Calculated properties

Calculations on RuPt2P6 [No. 162] with r²SCAN yield a bulk modulus of 172 GPa.
With r²SCAN, we obtain for SnICl [No. 156] a bulk modulus of 10 GPa.
With r²SCAN, we obtain for Co17P8 [No. 225] a bulk modulus of 238 GPa.
With r²SCAN, we obtain for MoTc2Si [No. 131] a bulk modulus of 282 GPa.
With r²SCAN, we obtain for Zr5O2N [No. 15] a bulk modulus of 183 GPa.
Calculations on cotunnite-type zirconia with r²SCAN yield a bulk modulus of 240 GPa. In the lab, ZrO2 (Pnma) shows a bulk modulus of 332 GPa (cotunnite).
With r2SCAN+rVV10, we obtain for ordered Hg0.75Cd0.25Te [No. 215] a bulk modulus of 43 GPa.
With r2SCAN+rVV10, we obtain for ordered ZnTe0.5Se0.5 [No. 160] a bulk modulus of 59 GPa.
Calculations on LaAlF6 [No. 166] with r²SCAN yield a bulk modulus of 121 GPa.
With r2SCAN+rVV10, we obtain for K2Hg2CdS4 [No. 60] a bulk modulus of 30 GPa.
Calculations on Mg2GaNbO6 [No. 146] with r²SCAN yield a bulk modulus of 169 GPa.
With r²SCAN, we obtain for Co3PtGa5 [No. 160] a bulk modulus of 152 GPa.
With r²SCAN, we obtain for cerium oxyselenide [No. 139] a bulk modulus of 75 GPa.
Calculations on ScIn2S4 [P1] with r2SCAN+rVV10 yield a bulk modulus of 46 GPa.
With r²SCAN, we obtain for pyrite-type lead dioxide [No. 205] a bulk modulus of 161 GPa. When PbO2 (P42/mnm) is measured, the bulk modulus is 170 GPa.
With GGA-PBEsol, we obtain for AlSi2ON3 [No. 11] a bulk modulus of 206 GPa.
With r²SCAN, we obtain for MgV2N3 [No. 166] a bulk modulus of 268 GPa.
Calculations on KBa2FeGe2O8 [P-3m1] with r2SCAN+U yield a bulk modulus of 91 GPa.
With r2SCAN+rVV10, we obtain for Na2SbAsSe4 [P1] a bulk modulus of 20 GPa.
Calculations on ordered In0.5Al0.5N [No. 33] with r2SCAN+rVV10 yield a bulk modulus of 177 GPa.
Calculations on MgSn3Sb3Te [Pm-3m] with r2SCAN+rVV10 yield a bulk modulus of 55 GPa.
With r2SCAN+rVV10, we obtain for KLiC2 [Pnma] a bulk modulus of 34 GPa.
Calculations on ZrSiO4 [I41/amd] with r²SCAN yield a bulk modulus of 226 GPa. Experiment gives ZrSiO4 (I41/amd) a bulk modulus of 227.9 GPa (zircon, single crystal, 298 K, adiabatic, nonmetamict).
Calculations on Tl4O3 [No. 11] with r²SCAN yield a bulk modulus of 17 GPa.
With r²SCAN, we obtain for ordered In0.5Ga0.5F3 [No. 148] a bulk modulus of 30 GPa.
Calculations on Nb2B [No. 63] with r²SCAN yield a bulk modulus of 221 GPa.
With r²SCAN, we obtain for Mg2CdO3 [No. 164] a bulk modulus of 158 GPa.
Calculations on lutetium tritelluride [No. 63] with r2SCAN+rVV10 yield a bulk modulus of 48 GPa.
With r2SCAN+rVV10, we obtain for Rb3Ag2GaS4 [No. 33] a bulk modulus of 23 GPa.
Calculations on LiAl2TaN4 [No. 31] with r²SCAN yield a bulk modulus of 142 GPa.
Calculations on ordered Sn0.75Ge0.25O [No. 146] with r2SCAN+rVV10 yield a bulk modulus of 38 GPa.
Calculations on manganese selenide [No. 194] with r²SCAN yield a bulk modulus of 71 GPa.